crystal	functional	remark	neutral defect formation energy (hcp titanium reference) [eV]
atomic titanium adsorbed on suspended monolayer 2H-WSe2 subjected to 2% equibiaxial tension	DFT-HSE06	not checked against measurements	2.19